With DD-RSH-CAM, we obtain for Ir on B's site in Al7BN8 in Cm (an ordered alloy) a distance from the Ir atom to its nearest neighbour, N (charge -4) of 2.18 Å and a displacement of the Ir atom from the lattice site (charge -4) of 0.78 Å.